Computed values

RhAgRb2Cl6(10-10) surface [P-3m1, no. 164], 12.0 Å thick by r²SCAN => surface energy 0.1 J/m²
SnTa(001) surface [P2_13, no. 198], 5.4 Å thick by PBEsol => surface energy 1.4 J/m²
CrGe2 [Pnma], (001) surface, 8.2 Å film by r²SCAN (remark: doubtful) => surface energy 1.4 J/m²
Sn2Ta(100) surface [Fddd, no. 70], 8.4 Å thick by optPBE-vdW (remark: doubtful: it includes the strain energy of another functional's geometry) => surface energy 1.4 J/m²
PtAg [P-3m1], (10-10) surface, 9.6 Å film by LDA (remark: doubtful: it includes the strain energy of another functional's geometry) => surface energy 1.7 J/m²
InGa2AlSe6 [C2/c], (001) surface, 13.0 Å film by LDA (remark: doubtful: it includes the strain energy of another functional's geometry) => surface energy 0.4 J/m²
Fe2B(100) surface [I4/mcm, no. 140], 10.0 Å thick by HSE06 (remark: doubtful: it includes the strain energy of another functional's geometry) => surface energy 3.1 J/m²
Zr4Zn2S [C2/m], (100) surface, 13.3 Å film by vdW-DF3-opt2 (remark: doubtful: it includes the strain energy of another functional's geometry) => surface energy 2.0 J/m²